Calculated properties

| Crystal | Space group | Case | Method | Cell spin magnetic moment [μ_B] | max. atomic spin moment m$_{s}$ [μ_B] |
|---|---|---|---|---|---|
| AsSBr | P2$_{1}$/m | substitutional Si on the As site ($\mathrm{Si_{As}}$), 1 in 8 | rVV10 | 1 | 0.256 |
| tristrontium silicate | P4/ncc | substitutional Sb on the Si site ($\mathrm{Sb_{Si}}$), 1 in 4 | TASK | 0.999 | 0.243 |